Calculations on the gas-phase dissociative ionization e⁻ + GeMe2Et → GeMeEt + CH3⁺ + 2 e⁻ with PBE0-D3(BJ)//ωB97X-D3(BJ) (remark: not checked against measurements) yield a thermochemical threshold energy at 0 K of 12.12 eV.
With r2SCAN-D4//ωB97X-D3(BJ), we obtain for the electron-attachment-induced fragmentation of vapor-phase SeHCl into SeCl⁻ and neutral H (remark: not checked against measurements) a thermochemical threshold energy at 0 K of 0.60 eV.
Calculations on the electron-attachment-induced fragmentation of vapor-phase B2Br4 into BBr2BBr⁻ and neutral Br (parent molecule: diboron tetrabromide) with r2SCAN-D4//ωB97X-D3(BJ) (remark: not checked against measurements; a ground state's spin is unsure) yield a thermochemical threshold energy at 0 K of 2.26 eV.
With CCSD(T)//ωB97X-D3(BJ), we obtain for the polar dissociation of an isolated C2H4 molecule to C2H3⁺ and H⁻ by electron impact (parent molecule: ethylene) (remark: not checked against measurements) a thermochemical threshold energy at 0 K of 12.60 eV.
Calculations on the gas-phase dissociative ionization e⁻ + BH3(NMe3) → BH2(NMe3)⁺ + H + 2 e⁻ with r2SCAN-D4//ωB97X-D3(BJ) (remark: not checked against measurements) yield a thermochemical threshold energy at 0 K of 9.47 eV.
With ωB97M-V//ωB97X-D3(BJ), we obtain for the gas-phase DEA reaction HNC + e⁻ → CN + H⁻ (parent molecule: hydrogen isocyanide) (remark: not checked against measurements) a thermochemical threshold energy at 0 K of 4.36 eV.
With ωB97M-V//ωB97X-D3(BJ), we obtain for the gas-phase dissociative electron attachment e⁻ + GeMe(OMe)3 → Ge(OMe)3 + CH3⁻ (remark: not checked against measurements) a thermochemical threshold energy at 0 K of 3.40 eV.
Calculations on the gas-phase ion-pair formation e⁻ + GaMe2(acac) → GaMe2⁺ + acac⁻ + e⁻ (acac: acetylacetonato) with ωB97M-V//ωB97X-D3(BJ) (remark: not checked against measurements) yield a thermochemical threshold energy at 0 K of 7.84 eV.
With r2SCAN-D4//ωB97X-D3(BJ), we obtain for the process MoH(CO)4(g) + e⁻ → Mo(CO)4(g) + H⁺(g) + 2e⁻ (remark: not checked against measurements) a thermochemical threshold energy at 0 K of 15.27 eV.
Calculations on the electron-induced dipolar dissociation of gaseous Rh(CO)3(NO) into Rh(CO)3⁺ and NO⁻ with ωB97M-V//ωB97X-D3(BJ) (remark: not checked against measurements; far from the other functionals) yield a thermochemical threshold energy at 0 K of 8.29 eV.
Calculations on gas-phase dissociative electron capture by Ca(allyl) producing allyl⁻ and a free Ca atom with r2SCAN-D4//ωB97X-D3(BJ) (remark: not checked against measurements) yield a thermochemical threshold energy at 0 K of 1.48 eV.
With ωB97M-V//ωB97X-D3(BJ), we obtain for the electron-attachment-induced fragmentation of vapor-phase MoOBr3 into MoBr3⁻ and neutral O (remark: not checked against measurements; unsure, as CCSD(T) disagrees) a thermochemical threshold energy at 0 K of 3.06 eV.
With CCSD(T)//ωB97X-D3(BJ), we obtain for e + YH2(OH) → H + YH(OH)+ + 2e (dissociative ionization, gas phase) (remark: not checked against measurements) a thermochemical threshold energy at 0 K of 8.93 eV.
Calculations on the gas-phase dissociative ionization e⁻ + MoMeF2 → MoMeF + F⁺ + 2 e⁻ with PBE0-D3(BJ)//ωB97X-D3(BJ) (remark: not checked against measurements) yield a thermochemical threshold energy at 0 K of 22.75 eV.
With ωB97M-V//ωB97X-D3(BJ), we obtain for the gas-phase electron-impact dissociative ionization e + InH(OH) → InH⁺ + OH + 2e (remark: not checked against measurements) a thermochemical threshold energy at 0 K of 10.43 eV.
Calculations on the gas-phase dissociative ionization e⁻ + SiMe3(nPr) → SiMe3 + nPr⁺ (rearranged) + 2 e⁻ with ωB97M-V//ωB97X-D3(BJ) (remark: not checked against measurements) yield a thermochemical threshold energy at 0 K of 10.95 eV.